[r2SCAN] cubic diamond (carbon), Be_C defect (remark: the spin is unsure): number of unpaired electrons (q = +1) = 3, number of unpaired electrons (q = -1) = 1, number of unpaired electrons (q = -2) = 0.0, μ_Be in the PAW sphere at defect charge state q = +1 = 0.38 Bohr magnetons, μ_Be in the PAW sphere at defect charge state q = -1 = 0.12 Bohr magnetons
[HSE06] F interstitial defect in amorphous In2O3, at a site where it rests at charge -1 as a fluoride ion, with F bonded to In at 2.17 Å, In at 2.26 Å, In at 2.55 Å, Fermi level at the conduction band minimum, against ½F2 (remark: a learned potential made the glass; not checked against measurements; one site in one model): E_f (q = -1) = -2.76 eV
[transition-state theory on optB88-vdW//r2SCAN+rVV10] wurtzite CoO(0001) with 5.7 bridging OH per nm² (a model of cobalt's native oxide), reaction RuCp2 → C10H9Ru* + H* (by C-H scission, and then H2O leaves to the gas, taking the surface's OH with it; RuCp2 = bis(cyclopentadienyl)ruthenium), 1.40 nm² cell, gas at 10 Pa (remark: r2SCAN+rVV10 missed its lab check on sticking probabilities; a higher saddle may lie on the way; an unconfirmed saddle; an upper limit; from a constrained structure, not a true saddle; this method nearly closes the oxide's gap): log10(r_net / s⁻¹) per site at 150 °C, competing reactions neglected = 0.4, log10(r_net / s⁻¹) per site at 250 °C, competing reactions neglected = 0.7, log10(r_net / s⁻¹) per site at 350 °C, competing reactions neglected = 0.8, log10(r_net / s⁻¹) per site at 450 °C, competing reactions neglected = 0.9
[r2SCAN on r2SCAN+rVV10 geometries] AlN (amorphous), one N2 molecule, at one cell's lowest site, centred 2.11 Å from the nearest atom of the undisturbed glass, closest contact N to Al 1.90 Å (remark: not checked against measurements; a learned potential made the glass; for the intact gas, which may also react with the glass; the gas is partly an ion, which semilocal DFT favours): binding energy of the dissolved species in the host (free gas as zero, negative if bound) = 2.86 eV
[r2SCAN] rhodium (Rh) in Fm-3m, cubic, jump of one solute Al atom into a neighboring Rh vacancy, 2.69 Å jump with fractional vector 0, 0.5, 0.5 (remark: not checked against measurements): migration barrier = 0.73 eV
[r2SCAN+rVV10] α-cristobalite SiO2(101) with 4.9 single silanols per nm², reaction O-Zr(C5H5)(NMe2)2* + NH2 → O-Zr(C5H5)(NMe2)(NMeCH2)* + NH3 (hydrogen abstraction by a radical; following O-H* + ZrCp(NMe2)3 → O-Zr(C5H5)(NMe2)2* + HNMe2; the grafted Zr is bonded to one O of the surface), 1.63 nm² cell: Hirshfeld atomic charge q of the H reaction center at the transition state = 0.02 e, Hirshfeld atomic charge q of the N reaction center at the transition state = -0.24 e, highest occupied level of the slab relative to the vacuum level after the reaction and removal of any gaseous product = -3.71 eV, lowest unoccupied energy level of the product slab with respect to vacuum, without any gaseous by-product = -2.26 eV, μ_after − μ_before for the surface in this step (per cell, outward component, without any gaseous product) = -0.04 e Å
[a collision-limit estimate on ωB97M-V//PBE0-D3(BJ)] gas-phase reaction [Y(iPr)3]2 → 2 Y(iPr)3 (remark: not checked against measurements): log10 of an upper bound on the high-pressure rate constant in s⁻¹ at 200 °C = -3.1, log10 of an upper bound on the high-pressure rate constant in s⁻¹ at 300 °C = 1.0, log10 of an upper bound on the high-pressure rate constant in s⁻¹ at 400 °C = 3.9
[scalar-relativistic PBE0] single gas-phase pair of neutral Al and Y atoms, lowest electronic state found, relative to the separate atoms (remark: not checked against measurements): V(r = 0.2 Å) = 9527.3 eV, V(r = 0.25 Å) = 5892.2 eV, V(r = 0.3 Å) = 3836.4 eV, V(r = 0.35 Å) = 2628.6 eV, V(r = 0.4 Å) = 1884.7 eV, V(r = 0.45 Å) = 1395.5 eV
[r2SCAN + SOC + Boltzmann transport with a constant mean free path] Li2ZnGe in P63/mmc, r2SCAN structure (remark: the same calculation in r2SCAN missed its lab check; so anisotropic that a polycrystal's value can lie far from the mean): 1/(e·abs(mean RH)) at 295 K = 0.884 ×10²² cm⁻³, Hall mobility at 295 K normalized to a 1 nm mean free path = 1.37 cm²/(V s)
[optB88-vdW//rev-vdW-DF2] elementary step cyclo[CCCH2CHCHCHCHCH]* → cyclo[CCCHCHCHCHCHCH]* + H* over Si-terminated IrSi(011) (lattice parameters b < a < c) (remark: not checked against measurements): energy of reaction with all species adsorbed separately = 0.72 eV
[RPBE//r2SCAN+rVV10] dimerized Si0.5Ge0.5(100)-(2×1) with all dimer atoms singly capped by hydrogen, etch step (*Ge)(*GeH)(*Si)Si(OH) + H2O(g) + H2O(g) → (*Ge)(*GeH)Si(OH)2 + *SiH + H2O(g) (H2O breaking the Si-Si back bond, with a second H2O as the proton's relay), at the Si that starts bonded to O at 1.66, Si at 2.36, Ge at 2.41 and Ge at 2.47 Å, whose 2.36 Å bond breaks, 1.22 nm² cell (remark: not checked against measurements; one random arrangement of the alloy): energy of co-adsorption of both molecules prior to reaction (exothermic negative) = -0.21 eV, E(separated products) − E(separated reactants) = 0.02 eV, reaction energy from separated reactants to separated products at the most favorable site found = -0.03 eV, reaction energy from separated reactants to adsorbed products = 0.08 eV, desorption energy of the gas-phase product = -0.06 eV
[ωB97M-V//ωB97X-D3(BJ)] e + HfF4(AsH3) → F + HfF3(AsH3)+ + 2e (dissociative ionization, gas phase) (remark: not checked against measurements): reaction threshold energy from thermochemistry at 0 K = 13.09 eV
[r2SCAN] fcc Cu symmetric tilt Σ5 (310)/[001] GB with Mn solute, one solute atom per 0.81 nm² (remark: only its sign was checked against measurements): Rice-Wang change in work of separation per solute atom, solute left in its as-cleaved position (negative if embrittling) = 0.41 eV, change in work of separation per unit area (solute left in its as-cleaved position) = 0.08 J/m2
[HSE06] Te-site Cl in free-standing 2H-WTe2 single layer: q at EF = E_VBM + Eg/2 = 1 e, highest accessible stable charge state q = 1 e, lower end of the range of stable charges = -1 e
[ωB97M-V//ωB97X-D3(BJ)] gas-phase dissociation SiI(OMe)2 → SiI(OMe) + OCH3 (remark: not checked against measurements): ΔE_diss(0 K) = 2.75 eV
[r2SCAN+rVV10] amorphous Si3N4 surface with 4.3 NH2 nm⁻² and 4.3 NH nm⁻², reaction N-H* + HfCl4 → N-HfCl3* + HCl at a full inhibitor layer of HCOOH (bound by HCOOH + NH2* → CHO2* + NH3; 4.3 per nm²), 1.16 nm² cell (remark: not checked against measurements; its edge-sharing tetrahedra may be unusually reactive; one patch of a glass that a learned potential made; the slab has a lower form): transition-state energy relative to the separated reactants = 0.25 eV, activation barrier relative to the adsorbed state = 1.89 eV, increase in TS energy caused by the inhibitor, relative to the uninhibited surface, each at its best site = 1.54 eV, ΔE, separated reactants → separated products = 0.25 eV
[r2SCAN] gallium nitride (GaN), Ir_Ga defect, charge +2: Ir self-force constant along the softest principal axis = 19.4 eV/Å², intermediate principal on-site spring constant k_mid of iridium = 23.2 eV/Å², Ir self-force constant along the stiffest principal axis = 23.2 eV/Å²
[transition-state theory on rev-vdW-DF2//r2SCAN+rVV10] otherwise clean Si(001)-2×1 with its in-plane lattice constant strained by +1.5%, reaction PH2* → PH* + H* (decomposition of an adsorbed fragment; the group's H moves to a surface Si atom that is two bonds from its site, and its P atom bonds to a surface Si atom that is bonded to its site) at the two atoms of one dimer (Si-PH2 and Si-H), 2.44 nm² cell (remark: r2SCAN+rVV10 missed its lab check on barriers; a bare dimer is flat rather than buckled in some state; a spin crossing wasn't calculated; on this stretched face a flat dimer may be lower): lg(k/s⁻¹) at 400 °C = 5.8, lg(k/s⁻¹) at 600 °C = 7.3, lg(k/s⁻¹) at 800 °C = 8.3, lg(k/s⁻¹) at 1000 °C = 9.0
[r2SCAN] WO3 in P21/c, interstitial Cu: nearest-neighbour Cu–O distance, charge state +3 = 1.79 Å, nearest-neighbour Cu–O distance, charge state +2 = 1.91 Å, nearest-neighbour Cu–O distance, charge state +1 = 2.04 Å
[rev-vdW-DF2] HfF4 on NH-terminated TiN(111), with 1 ML NH in the next-layer N sites, coverage 1.08 per nm², intact (remark: an idealized termination): d_min(Hf_ads-N_surf) = 2.36 Å
[DD-r2SCAN] α-alumina, Ru_i defect, net spin 2 μB at charge 0 and 1 μB at charge -1 (remark: the spin is unsure; one charge is never the lowest (negative U)): (0/-) level relative to the valence band maximum = 8.04 eV, (0/-) level's depth below the conduction band minimum = 2.10 eV
[DD-RSH-CAM] ZnTe in F-43m, interstitial Mo (remark: a lower state may be missing; spin-orbit coupling matters here, and is left out; less sure for a partly filled d or f shell; this method missed its lab check): (2+/+) level relative to the valence band maximum = 1.04 eV, (2+/+) level's depth below the conduction band minimum = 1.77 eV, (+/0) level relative to the valence band maximum = 1.71 eV, (+/0) level's depth below the conduction band minimum = 1.10 eV
[RPBE] Si monomer on W(110) (remark: not checked against measurements): energy of adsorption from the free atom (negative for stable adsorption) = -5.328 eV
[scalar-relativistic ωB97M-V] single gas-phase pair of neutral Na and Ba atoms, lowest electronic state found, head-on collision, by centre-of-mass energy (remark: not checked against measurements): classical turning point at 1 eV = 2.705 Å, classical turning point at 3 eV = 2.207 Å, classical turning point at 10 eV = 1.751 Å, classical turning point at 30 eV = 1.391 Å, classical turning point at 100 eV = 1.023 Å, classical turning point at 300 eV = 0.770 Å
[HSE06 on r2SCAN geometries] amorphous Ga-Zn oxide (Ga:Zn = 1:5), Zn atom (neighbours O at 1.94, 1.96, 1.99 and 2.11 Å; nearest metal Zn at 2.89 Å; 3.43 Å from the defect) at interstitial H (charge 0; as H on metal; nearest metals Zn at 1.7 Å, Zn at 1.7 Å, Ga at 2.9 Å, Zn at 3.0 Å and Zn at 3.1 Å) (remark: a learned potential made the glass; the structure isn't a minimum in HSE06; the isotropic part lacks core polarization; this form is never the stable one in HSE06): Fermi contact term a_iso for ⁶⁷Zn = -9.8 MHz, smallest-magnitude principal value of the ⁶⁷Zn hyperfine tensor = -8.8 MHz, intermediate-magnitude ⁶⁷Zn A-tensor principal component = -9.4 MHz, largest-magnitude principal value of the ⁶⁷Zn hyperfine tensor = -11.1 MHz
[r2SCAN] Ti_Si at the Σ11 (113)[1-10] symmetric tilt grain boundary in CaF2-type CoSi2, most stable site, one solute atom per 0.94 nm²: r_min(Ti–Co) measured from the solute = 2.35 Å, r_min(Ti–Si) measured from the solute = 2.60 Å, Bader charge of the Ti solute = 1.43 e, Hirshfeld-projected local moment on the Ti impurity atom = 0.00 Bohr magnetons, Voronoi volume of the Ti solute = 14.4 Å^3
[ωB97M-V//PBE0-D3(BJ)] gas-phase reaction SiH3(CH2Ph) → SiH2 + toluene (remark: this method missed its lab check): ΔH‡ (298 K), one step = 290.6 kJ mol⁻¹, GTS − G_reactants at 298 K and 1 bar, single step = 288 kJ mol⁻¹, GTS − G_reactants at 500 K and 1 bar, single step = 286 kJ mol⁻¹, GTS − G_reactants at 700 K and 1 bar, single step = 285 kJ mol⁻¹
[scalar-relativistic CCSD(T)] an isolated pair of neutral He and Ca atoms, lowest electronic state found, relative to the separate atoms (remark: not checked against measurements): V(r = 3.25 Å) = 0.102 eV, V(r = 3.5 Å) = 0.062 eV, V(r = 3.75 Å) = 0.037 eV
[ωB97M-V/C-PCM//B3LYP-D4] the aqueous reaction Si(NH2)3(NHBH2) + HF → BH2(NH2) + SiF(NH2)3, undissociated molecules at 1 mol/L in pure water, no explicit solvent (remark: ωB97M-V favors borates' fluorination far too much, to judge by measurements): free-energy change ΔG from reactants to products at 25 °C = -104.1 kJ mol⁻¹
[ωB97X-D3(BJ)] the gas-phase reaction H2O + Si(O)(OSiH3)2 → Si(OH)2(OSiH3)2, second reactant: a molecular model of a silanone, which is an Si=O; surface modeled: silica: H–O bond distance (reacting bond, first reactant) = 0.96 Å, MBO of the reacting H–O bond in reactant 1 = 1.00
[RPBE//rev-vdW-DF2] dissociation step MoO(NH2)Cl3(ad) → MoOCl3(ad) + NH2(ad) on β-Mo2N(001) with mixed Mo/N termination: activation energy from the adsorbed reactant = 0.86 eV
[B2GP-PLYP-D3(BJ)//ωB97X-D3(BJ)] gaseous YCp3, name: tris(cyclopentadienyl)yttrium (remark: not checked against measurements; an electronic state is unsure): vertical first electron affinity = -0.10 eV